Task: estimate the PBEsol result for cubic YRhPdIn (F4̄3m).
Answer: lowest optical phonon at the zone centre (negative if imaginary) 101.9 cm⁻¹

Q: What does PET-OMat-S (machine-learned potential) give for Sc5Sb4Se (Immm)?
A: The lowest optical phonon at the zone centre (negative if imaginary) is 52.11 cm⁻¹.

Task: estimate the PET-OMat-S (machine-learned potential) result for tetragonal Hf₆FeNi (I4/mmm).
Answer: lowest optical phonon at the zone centre (negative if imaginary) 77.66 cm⁻¹

Q: What does PBEsol give for RbAgI2 (I-4m2)?
A: The lowest optical phonon at the zone centre (negative if imaginary) is 36.40 cm⁻¹.

Task: estimate the PBEsol result for BeZnS2 (I-42d).
Answer: lowest optical phonon at the zone centre (negative if imaginary) 111.9 cm⁻¹

Q: What does MACE-MPA-0 (machine-learned potential) give for tetragonal Mg₅Sc₃ (I4/mmm)?
A: The lowest optical phonon at the zone centre (negative if imaginary) is 114.9 cm⁻¹.

Q: What does MACE-MPA-0 (machine-learned potential) give for tetragonal Ag₃Cu₇ (P4mm)?
A: The lowest optical phonon at the zone centre (negative if imaginary) is 45.68 cm⁻¹.

Task: estimate the MACE-MPA-0 (machine-learned potential) result for La2PdO2 (I4/mmm).
Answer: lowest optical phonon at the zone centre (negative if imaginary) 67.64 cm⁻¹